Calculated properties

According to transition-state theory on rev-vdW-DF2//r2SCAN+rVV10 (no better than guessing on published processes), the initial uptake of WF6 with no inhibitor on TiN(111) bearing a full monolayer of O on the next N sites, one third of them capped with H, vs. amorphous SiO₂ at 4.1 OH/nm² (p_precursor = 10 Pa) (remark: this method missed its lab check on sticking probabilities; first steps on ideal surfaces, not a film's selectivity; one patch of a glass that a learned potential made; the slab has a lower form; this approach missed its lab check on selectivity) has a lg of the uptake rate on surface-oxidised TiN relative to that on SiO₂, at 250 °C of 2.5, a lg of the uptake rate on surface-oxidised TiN relative to that on SiO₂, at 400 °C of 2.3 and a lg of the uptake rate on surface-oxidised TiN relative to that on SiO₂, at 550 °C of 2.1.